With DFT-r2SCAN, we obtain for Y2FeH6 (Fm-3m) an E_form of -0.55 eV atom⁻¹.

Calculations on (HF)3(NF3) (P21, #4) with r2SCAN+D3 yield an E_form of -1.21 eV atom⁻¹.